Simulation summary

interstitial hydrogen in amorphous indium silicon oxide (In:Si = 14:1) (charge state +1, H forms a hydroxyl on an O with three In neighbours (2.17, 2.20, 2.38 Å), nearest other O 1.83 Å from H) was studied in r²SCAN (remark: a learned potential made the glass; this method's wavenumbers just missed their lab check), where its O-H stretching vibration wavenumber without anharmonic correction equals 3368 cm-1, its interatomic distance of the O–H bond equals 0.983 Å and its net atomic charge of H from Bader analysis equals 0.61 e.